Calculated properties

- (11-20) CuScSe2 surface (P3m1, #156), 11.7 Å film: r²SCAN surface energy 0.58 J/m2
- (110) W2NbGe2Si4 surface (I4mm, #107), 9.2 Å film: r²SCAN+SOC (remark: doubtful: it includes the strain energy of another functional's geometry) surface energy 2.10 J/m2